Crystal	Functional	Remark	Result
gas-phase reaction ZnCl(NH2) → Zn(NH2) + Cl	ωB97M-V//PBE0-D3(BJ)	-	DH_298 (bond dissociation enthalpy) 451.0 kJ/mol; ΔG (298 K, 1 bar) 413 kJ/mol; ΔG (500 K, 1 bar) 386 kJ/mol; ΔG (700 K, 1 bar) 360 kJ/mol
gas-phase reaction MoO2F2 → MoOF2 + O	ωB97M-V//PBE0-D3(BJ)	not checked against measurements	DH_298 (bond dissociation enthalpy) 593.0 kJ/mol; ΔG (298 K, 1 bar) 545 kJ/mol; ΔG (500 K, 1 bar) 512 kJ/mol; ΔG (700 K, 1 bar) 480 kJ/mol
gas-phase reaction MoF3(OH)2 → MoF2(OH)2 + F	PBE0-D3(BJ)	-	DH_298 (bond dissociation enthalpy) 420.3 kJ/mol; ΔS of reaction at T = 298 K and p = 1 bar 151 J/(mol K)
gas-phase reaction BMe2(NEt2) → BMe2 + NEt2	PBE0-D3(BJ)	not checked against measurements	DH_298 (bond dissociation enthalpy) 493.4 kJ/mol; ΔS of reaction at T = 298 K and p = 1 bar 201 J/(mol K)
gas-phase reaction PMe2F → PMe2 + F	CCSD(T)//PBE0-D3(BJ)	-	DH_298 (bond dissociation enthalpy) 495.5 kJ/mol
gas-phase reaction MoCl5Br → MoCl5 + Br	ωB97M(2)//PBE0-D3(BJ)	-	DH_298 (bond dissociation enthalpy) 71.6 kJ/mol
gas-phase reaction SiCl3(NMe2) → SiCl2(NMe2) + Cl	ωB97M(2)//PBE0-D3(BJ)	-	DH_298 (bond dissociation enthalpy) 464.5 kJ/mol
gas-phase reaction TiCl(NH2)3 → Ti(NH2)3 + Cl	CCSD(T)//PBE0-D3(BJ)	-	DH_298 (bond dissociation enthalpy) 443.4 kJ/mol